PBEsol gives orthorhombic TaNbCo3Ni3 [Amm2, no. 38] (remark: without LO-TO splitting) a highest Γ-point phonon frequency of 293 cm^-1. mBEEF gives Mg5PdIn2 [I4/mmm] (+1% biaxial strain in the (001) plane) a strain-induced change in total energy of 0.934 meV per atom and an avg. in-plane stress (+ = tension) of 0.828 GPa. PBEsol gives hexagonal strontium nickelate [P63/mmc, no. 194] a ΔEf of -1.76 eV/atom. BEEF-vdW predicts that cubic CoIr3Ga4 [Im-3m, no. 229] has a ΔEf of -0.33 eV/atom. r²SCAN+rVV10 predicts that W2AlC [P63/mmc] has a density of electronic states g(E) within roughly 0.2 eV on either side of the Fermi level of 0.578 states/eV per atom. HSE06 predicts that tetragonal BaCdBiF [P4/nmm, no. 129] has a theoretical direct band gap of 0.803 eV. r²SCAN+rVV10 predicts that a 2D slab of GeSeTe (using the PtSeTe cell parameters) has an avg. NN distance rNN of 2.730 Å, a separation of the outermost nuclei along the surface normal of 8.947 Å and an average nearest-neighbor distance at the 6-coordinate Ge site of 2.778 Å. PBEsol+DMFT gives Fe2Ge4SeTe5 [C2/m] a highest long-lived on-site d-electron moment in the paramagnetic (PM) phase of 2.750 μB and a maximum instantaneous local moment of a d shell of 2.880 μB. BEEF-vdW predicts that tetragonal TaV5Rh2 [P-4m2, no. 115] ((001) plane strained biaxially by -2%) (remark: doubtful: the average over energy may be far from the value at the Fermi level itself, and can even change the other way) has a density of electronic states g(E) within roughly 0.2 eV on either side of the Fermi level of 0.878 states/eV per atom. r2SCAN predicts that tetragonal Pd5SnP [P4/mmm, no. 123] has a ΔEf of -0.55 eV/atom. PET-MAD-S 1.6 (machine-learned potential) gives tetragonal Sc3Al2N5 [I-4m2, no. 119] (remark: without LO-TO splitting) a highest Γ-point phonon frequency of 755 cm^-1. HSE06@PBE predicts that monoclinic Mg2Cd3ZnS6 [P2/m, no. 10] (under uniaxial strain of -2% in the [001] direction) has a theoretical bandgap energy of 1.13 eV.